Compound  Symmetry  System  Method  E$_{form}$ [eV atom⁻¹]  expt.
ErAlB$_4$  Cmmm  -  DFT-r2SCAN  -0.56  -
CsI$_2$Br  Pnma  -  r2SCAN+rVV10  -1.06  -
tetragonal BiOI  P4/nmm  -  vdW-DF3-opt2  -1.07  -
Hf$_2$In$_2$N  P$\bar{3}$m1  -  DFT-r2SCAN  -0.80  -
Na3SbO4  P2/c  -  DFT-r2SCAN  -1.83  Na3SbO4 (phase not stated): formation enthalpy = -352 kcal/mol (298 K)
LuFeCoGe$_2$  I$\bar{4}$m2  -  DFT-r2SCAN  -0.42  -
GaHf5N6  R-3m  -  DFT-r2SCAN  -1.62  -
Cs2KBiF6  R-3  -  DFT-r2SCAN  -2.86  -
CeThAsTe$_2$  Cmcm  -  DFT-r2SCAN  -1.54  -
C15 LaRu$_2$  -  -  DFT-PBE  -0.09  -
Cs2Pd3Hg5  R-3m  no spin  DFT-r2SCAN  -0.28  -
Ni6InSbH2  Fm-3m  no spin  DFT-r2SCAN  -0.12  -
1T-NiTe$_2$  -  -  r2SCAN+rVV10  -0.24  formation enthalpy = -21 kcal/mol (298 K)
Na3BaAcO4  Cm  -  DFT-r2SCAN  -2.28  -
rhombohedral BiI$_3$  -  -  optB86b-vdW  -0.45  formation enthalpy = -150.7 kJ/mol, or -0.3905 eV/atom (298 K)
La$_4$Sn  I4/m  -  r2SCAN+rVV10  -0.41  -
CsLu$_4$In$_5$  P4/mmm  -  DFT-PBE  -0.29  -
half-Heusler LuPdBi  -  -  r2SCAN+rVV10  -0.96  -
Sr$_3$H$_4$(BH$_4$)$_2$  C2/c  -  DFT-r2SCAN  -0.51  -
Ag$_3$NbS$_4$  P$\bar{4}$3m  -  r2SCAN+rVV10  -0.51  -
CaRuCdH$_6$  F$\bar{4}$3m  -  DFT-r2SCAN  -0.38  -
LiRuGa$_2$  Fm$\bar{3}$m  -  DFT-r2SCAN  -0.36  -
ZnIr2Se4  Fd-3m  -  DFT-r2SCAN  -0.49  -
AcPt$_2$Si$_2$  C2/m  -  DFT-r2SCAN  -1.08  -